Simulation summary

- interface between crystalline TaAlC2 and amorphous HfO2, interfacial oxygen 4.5 nm⁻²: r²SCAN (remark: a learned potential made the glass) work function of the parted electrode 5.279 eV
- Pt3In on amorphous ZrO2: r²SCAN (remark: a learned potential made the glass) work function of the parted electrode 4.781 eV, unrelaxed work of separation 1.264 J/m²
- crystalline TaTiC2 on amorphous Al2O3 with 4.5 O/nm² between them: r²SCAN (remark: a learned potential made the glass) work function of the parted electrode 4.876 eV
- interface between crystalline Nb3Hf and amorphous Al2O3, interfacial oxygen 2 nm⁻²: r²SCAN (remark: a learned potential made the glass) work function of the parted electrode 4.394 eV, unrelaxed work of separation 2.754 J/m²
- interface between crystalline Ta3Lu and amorphous Al2O3, interfacial oxygen 7 nm⁻²: r²SCAN (remark: a learned potential made the glass) work function of the parted electrode 3.454 eV, unrelaxed work of separation 2.683 J/m²
- interface between Ir3Ni and amorphous ZrO2: r²SCAN (remark: a learned potential made the glass) work function of the parted electrode 4.955 eV, unrelaxed work of separation 1.918 J/m²
- interface between BiLa and amorphous Al2O3: r²SCAN (remark: a learned potential made the glass) work function of the parted electrode 2.671 eV, unrelaxed work of separation 1.832 J/m²
- interface between crystalline Ti3TaC4 and amorphous Al2O3, interfacial oxygen 4.5 nm⁻²: r²SCAN (remark: a learned potential made the glass) work function of the parted electrode 4.806 eV
- interface between crystalline W3Zr and amorphous Al2O3: r²SCAN (remark: a learned potential made the glass) work function of the parted electrode 4.274 eV, unrelaxed work of separation 3.415 J/m²
- Os3Ru on amorphous Al2O3: r²SCAN (remark: a learned potential made the glass) work function of the parted electrode 4.704 eV, unrelaxed work of separation 1.635 J/m²
- interface between HfIr and amorphous ZrO2: r²SCAN (remark: a learned potential made the glass) work function of the parted electrode 3.584 eV, unrelaxed work of separation 3.782 J/m²
- interface between crystalline Mo3TaN4 and amorphous HfSiO4, interfacial oxygen 4.5 nm⁻²: r²SCAN (remark: a learned potential made the glass) work function of the parted electrode 5.429 eV
- interface between NiSc and amorphous Al2O3: r²SCAN (remark: a learned potential made the glass) work function of the parted electrode 3.005 eV, unrelaxed work of separation 3.143 J/m²
- crystalline Ta3Lu on amorphous HfO2 with 4.5 O/nm² between them: r²SCAN (remark: a learned potential made the glass) work function of the parted electrode 3.842 eV, unrelaxed work of separation 3.722 J/m²
- Ni3Fe on amorphous HfO2: r²SCAN (remark: a learned potential made the glass) work function of the parted electrode 4.309 eV, unrelaxed work of separation 2.046 J/m²
- interface between crystalline Ti3AlN4 and amorphous Al2O3, interfacial oxygen 4.5 nm⁻²: r²SCAN (remark: a learned potential made the glass) work function of the parted electrode 5.870 eV
- interface between crystalline HfAlC2 and amorphous Al2O3, interfacial oxygen 7 nm⁻²: r²SCAN (remark: a learned potential made the glass) work function of the parted electrode 5.366 eV
- interface between CoRh and amorphous HfO2: r²SCAN (remark: a learned potential made the glass) work function of the parted electrode 4.704 eV, unrelaxed work of separation 2.061 J/m²
- interface between crystalline TaZrC2 and amorphous Al2O3, interfacial oxygen 7 nm⁻²: r²SCAN (remark: a learned potential made the glass) work function of the parted electrode 4.668 eV
- crystalline NbZrN2 on amorphous Al2O3 with 4.5 O/nm² between them: r²SCAN (remark: a learned potential made the glass) work function of the parted electrode 5.617 eV
- largely disordered Mg on amorphous Al2O3 with 2 O/nm² between them: r²SCAN (remark: a learned potential made the glass) work function of the parted electrode 3.725 eV, unrelaxed work of separation 2.739 J/m²
- interface between crystalline Zr3MoN4 and amorphous Al2O3, interfacial oxygen 7 nm⁻²: r²SCAN (remark: a learned potential made the glass) work function of the parted electrode 5.256 eV
- interface between largely disordered AuZr and amorphous HfO2, interfacial oxygen 4.5 nm⁻²: r²SCAN (remark: a learned potential made the glass) work function of the parted electrode 4.309 eV
- interface between crystalline Mo3Cd and amorphous ZrO2, interfacial oxygen 4.5 nm⁻²: r²SCAN (remark: a learned potential made the glass) work function of the parted electrode 5.211 eV, unrelaxed work of separation 2.699 J/m²